Formula & Case & Method & Remark & Segregation energy from the film's middle (negative if favorable) [eV per Ga] \\
\hline
unsupported ultrathin film of alpha-phase Al$_2$O$_3$ (corundum, R$\bar{3}$c) consisting of 7 cation layers parallel to (0001) & bare (2×2) cell, 1 Ga_Al per 78 Å², dopants in the cation layer beneath the outermost one, indexed on a 4.8 × 4.8 × 13.0 Å cell & r2SCAN+rVV10 & this method missed its lab check & 0.027 \\